DFT results

Ba₆Mo₃O₁₄ [P3]
functional: SevenNet-l3i5 (machine-learned potential)
G_VRH: 15.04 GPa
Hill-averaged Young's modulus: 40.04 GPa
elastic constant C11: 59.91 GPa
elastic constant C12: 30.23 GPa
elastic constant C13: 32.58 GPa
elastic constant C33: 46.40 GPa

Li₂TaO₃ [C2/m], C2/m order
functional: SevenNet-l3i5 (machine-learned potential)
G_VRH: 43.83 GPa
Hill-averaged Young's modulus: 110.5 GPa
Poisson's ratio (Voigt–Reuss–Hill average): 0.261
v_L (polycrystal): 4.500 km/s
v_t (polycrystal): 2.561 km/s
Debye temperature from elastic constants: 392.6 K

ZrZnSnAl [Pmmm]
functional: PET-OMat-S (machine-learned potential)
G_VRH: 34.37 GPa
Hill-averaged Young's modulus: 90.36 GPa
Poisson's ratio (Voigt–Reuss–Hill average): 0.315
v_L (polycrystal): 4.388 km/s
v_t (polycrystal): 2.282 km/s
Debye temperature from elastic constants: 284.9 K

Be₄FeGe [F4̄3m]
functional: PBEsol
G_VRH: 93.04 GPa
Hill-averaged Young's modulus: 232.7 GPa
elastic constant C11: 349.2 GPa
elastic constant C12: 58.46 GPa
elastic constant C44: 68.47 GPa
Poisson's ratio (Voigt–Reuss–Hill average): 0.250

Sr₂CdSeO₆ [Fm3̄m]
functional: r2SCAN
G_VRH: 63.91 GPa
Hill-averaged Young's modulus: 166.4 GPa
elastic constant C11: 256.2 GPa
elastic constant C12: 82.02 GPa
elastic constant C44: 51.85 GPa

Fe₂PdPt₆ [C2/m]
functional: EAM (force field)
G_VRH: 73.21 GPa
Hill-averaged Young's modulus: 201.7 GPa
Poisson's ratio (Voigt–Reuss–Hill average): 0.377
v_L (polycrystal): 4.505 km/s
v_t (polycrystal): 2.000 km/s
Debye temperature from elastic constants: 278.8 K

CoPdFe [Imm2]
functional: EAM (force field)
G_VRH: 50.31 GPa
Hill-averaged Young's modulus: 137.5 GPa
Poisson's ratio (Voigt–Reuss–Hill average): 0.367
v_L (polycrystal): 4.975 km/s
v_t (polycrystal): 2.281 km/s
Debye temperature from elastic constants: 328.4 K

La₂AgSi [Fm3̄m]
functional: PET-OMAD-S (machine-learned potential)
G_VRH: 11.10 GPa
Hill-averaged Young's modulus: 31.47 GPa
elastic constant C11: 69.47 GPa
elastic constant C12: 60.14 GPa
elastic constant C44: 19.59 GPa
Poisson's ratio (Voigt–Reuss–Hill average): 0.417

TaV₂Si₆ [C222]
functional: MACE-MPA-0 (machine-learned potential)
G_VRH: 149.4 GPa
Hill-averaged Young's modulus: 363.4 GPa
Poisson's ratio (Voigt–Reuss–Hill average): 0.217
v_L (polycrystal): 8.131 km/s
v_t (polycrystal): 4.890 km/s
Debye temperature from elastic constants: 679.1 K

Zr₂TiS₆ [P3̄1m]
functional: LDA
G_VRH: 34.20 GPa
Hill-averaged Young's modulus: 82.50 GPa
elastic constant C11: 153.4 GPa
elastic constant C12: 32.99 GPa
elastic constant C13: 10.91 GPa

NaMgBiI6 [P312]
functional: PBEsol
G_VRH: 6.22 GPa
Hill-averaged Young's modulus: 16.40 GPa
elastic constant C11: 28.65 GPa
elastic constant C12: 13.96 GPa
elastic constant C13: 9.14 GPa

Pb₃Zn₃SeTe₅ [Cm]
functional: MACE-MPA-0 (machine-learned potential)
remark: doubtful: it relaxed to a cell whose proportions differ from the given one's by over 8%
G_VRH: 3.87 GPa
Hill-averaged Young's modulus: 10.41 GPa
Poisson's ratio (Voigt–Reuss–Hill average): 0.344
v_L (polycrystal): 1.658 km/s
v_t (polycrystal): 0.808 km/s
Debye temperature from elastic constants: 82.00 K

Rh₂GaAs [Pmc2₁]
functional: MACE-MPA-0 (machine-learned potential)
G_VRH: 51.19 GPa
Hill-averaged Young's modulus: 136.4 GPa
Poisson's ratio (Voigt–Reuss–Hill average): 0.332
v_L (polycrystal): 4.709 km/s
v_t (polycrystal): 2.360 km/s
Debye temperature from elastic constants: 313.9 K

RhNiPd₄ [Amm2]
functional: PET-OMat-S (machine-learned potential)
G_VRH: 45.21 GPa
Hill-averaged Young's modulus: 124.7 GPa
Poisson's ratio (Voigt–Reuss–Hill average): 0.379
v_L (polycrystal): 4.545 km/s
v_t (polycrystal): 2.009 km/s
Debye temperature from elastic constants: 276.8 K

Ti₂RuRhCo₂Al₂ [P4̄m2]
functional: PET-OMat-S (machine-learned potential)
G_VRH: 90.57 GPa
Hill-averaged Young's modulus: 234.8 GPa
elastic constant C11: 322.6 GPa
elastic constant C12: 106.4 GPa
elastic constant C13: 146.6 GPa
elastic constant C33: 284.1 GPa

Mg₂AgAlTe₄ [I4̄2m]
functional: MACE-MPA-0 (machine-learned potential)
G_VRH: 12.51 GPa
Hill-averaged Young's modulus: 33.73 GPa
elastic constant C11: 47.04 GPa
elastic constant C12: 29.86 GPa
elastic constant C13: 32.91 GPa
elastic constant C33: 47.03 GPa

Hg6S3Se2Te [R3m]
functional: MACE-MPA-0 (machine-learned potential)
G_VRH: 13.25 GPa
Hill-averaged Young's modulus: 35.90 GPa
elastic constant C11: 59.49 GPa
elastic constant C12: 33.69 GPa
elastic constant C13: 28.21 GPa
elastic constant C33: 70.82 GPa

Hf₄MoSi₃C₈ [P3m1]
functional: PET-OMat-S (machine-learned potential)
G_VRH: 31.93 GPa
Hill-averaged Young's modulus: 89.93 GPa
elastic constant C11: 252.3 GPa
elastic constant C12: 112.7 GPa
elastic constant C13: 106.7 GPa
elastic constant C33: 317.2 GPa

Hf₃Pt [Pm3̄n]
functional: MACE-MPA-0 (machine-learned potential)
G_VRH: 23.29 GPa
Hill-averaged Young's modulus: 66.04 GPa
elastic constant C11: 202.9 GPa
elastic constant C12: 98.72 GPa
elastic constant C44: 12.66 GPa
Poisson's ratio (Voigt–Reuss–Hill average): 0.417

Pd₃Cu₇ [C2/m]
functional: MEAM (force field)
G_VRH: 51.55 GPa
Hill-averaged Young's modulus: 139.8 GPa
Poisson's ratio (Voigt–Reuss–Hill average): 0.356
v_L (polycrystal): 4.701 km/s
v_t (polycrystal): 2.223 km/s
Debye temperature from elastic constants: 323.8 K

V₇Fe [I4/mmm]
functional: MACE-MPA-0 (machine-learned potential)
G_VRH: 65.40 GPa
Hill-averaged Young's modulus: 178.4 GPa
elastic constant C11: 303.8 GPa
elastic constant C12: 192.2 GPa
elastic constant C13: 162.5 GPa
elastic constant C33: 328.9 GPa

Pb₃Te₂Br₂ [C2/m]
functional: PBEsol
G_VRH: 8.65 GPa
Hill-averaged Young's modulus: 21.62 GPa
Poisson's ratio (Voigt–Reuss–Hill average): 0.250
v_L (polycrystal): 1.960 km/s
v_t (polycrystal): 1.132 km/s

InAl₃PAs₃ [Pmm2]
functional: PBEsol
G_VRH: 36.70 GPa
Hill-averaged Young's modulus: 93.97 GPa
Poisson's ratio (Voigt–Reuss–Hill average): 0.280
empirical-model Hv: 5.541 GPa
v_L (polycrystal): 5.486 km/s

RhSn₂ [Fm3̄m]
functional: MACE-MPA-0 (machine-learned potential)
G_VRH: 25.74 GPa
Hill-averaged Young's modulus: 70.21 GPa
ΔE relative to Fddd: -60.46 meV/atom
Poisson's ratio (Voigt–Reuss–Hill average): 0.364
v_L (polycrystal): 3.720 km/s
v_t (polycrystal): 1.722 km/s

Cu3Au-type SnNi₃
functional: SevenNet-0 (machine-learned potential)
G_VRH: 53.17 GPa
Hill-averaged Young's modulus: 144.6 GPa
elastic constant C11: 226.6 GPa
elastic constant C12: 145.2 GPa
elastic constant C44: 63.59 GPa
Poisson's ratio (Voigt–Reuss–Hill average): 0.360

ZrGa₃ [I4/mmm]
functional: SevenNet-0 (machine-learned potential)
G_VRH: 26.50 GPa
Hill-averaged Young's modulus: 72.37 GPa
elastic constant C11: 135.6 GPa
elastic constant C12: 113.7 GPa
elastic constant C13: 49.54 GPa
elastic constant C33: 127.0 GPa

Sn₅STe₄ [R3m]
functional: SevenNet-l3i5 (machine-learned potential)
G_VRH: 9.87 GPa
Hill-averaged Young's modulus: 26.99 GPa
elastic constant C11: 61.96 GPa
elastic constant C12: 25.35 GPa
elastic constant C13: 26.57 GPa
elastic constant C33: 36.26 GPa

CsNa2VO4 [I-42m]
functional: PET-MAD-S 1.6 (machine-learned potential)
G_VRH: 18.48 GPa
Hill-averaged Young's modulus: 48.89 GPa
elastic constant C11: 86.50 GPa
elastic constant C12: 36.38 GPa
elastic constant C13: 27.38 GPa
elastic constant C33: 65.08 GPa

Zn₃HgS₂Se₂ [R3m]
functional: SevenNet-0 (machine-learned potential)
G_VRH: 20.58 GPa
Hill-averaged Young's modulus: 55.04 GPa
elastic constant C11: 88.09 GPa
elastic constant C12: 41.90 GPa
elastic constant C13: 36.48 GPa
elastic constant C33: 101.6 GPa

CaIrPd [Imma]
functional: PET-OMat-S (machine-learned potential)
G_VRH: 57.15 GPa
Hill-averaged Young's modulus: 149.0 GPa
Poisson's ratio (Voigt–Reuss–Hill average): 0.303
v_L (polycrystal): 4.481 km/s
v_t (polycrystal): 2.381 km/s
Debye temperature from elastic constants: 299.0 K

Ta₂W₃Co₄ [P3̄m1]
functional: EAM (force field)
G_VRH: 64.87 GPa
Hill-averaged Young's modulus: 175.6 GPa
elastic constant C11: 315.9 GPa
elastic constant C12: 154.3 GPa
elastic constant C13: 129.0 GPa
elastic constant C33: 344.9 GPa

Ag₂CuSn [P3m1]
functional: PET-OMat-S (machine-learned potential)
G_VRH: 9.56 GPa
Hill-averaged Young's modulus: 27.50 GPa
elastic constant C11: 83.51 GPa
elastic constant C12: 73.32 GPa
elastic constant C13: 60.68 GPa
elastic constant C33: 121.2 GPa